compound  case  method  remark  layer-averaged bond length for cation layer 7 (layer 1 at the face with the higher vacuum level) [Å]  layer-averaged bond length for cation layer 8 (layer 1 at the face with the higher vacuum level) [Å]
a free-standing (011) film of 8 cation layers cut from monoclinic (P21/c) Hf0.5Zr0.5O2  Hf and Zr in alternate planes, with 1 HF taken up on each face per 38 Å² cell  r2SCAN+rVV10  not checked against measurements; sensitive to the arrangement of H  2.132  2.085